Calculated properties

| Compound | Symmetry | Method | Result |
|---|---|---|---|
| LaNi2Rh | R-3m | r²SCAN | mean Bader charge (La) 1.31 e; mean Bader charge (Ni) -0.32 e; mean Bader charge (Rh) -0.66 e |
| AlMgSi | #129 | r²SCAN | mean Bader charge (Mg) 1.55 e; mean Bader charge (Al) 1.49 e; mean Bader charge (Si) -3.04 e |
| AuK2As | #63 | r2SCAN+rVV10 | mean Bader charge (K) 0.75 e; mean Bader charge (Au) -0.55 e; mean Bader charge (As) -0.96 e |
| NiSiSb | #14 | r²SCAN | mean Bader charge (Ni) -0.48 e; mean Bader charge (Si) 0.36 e; mean Bader charge (Sb) 0.12 e |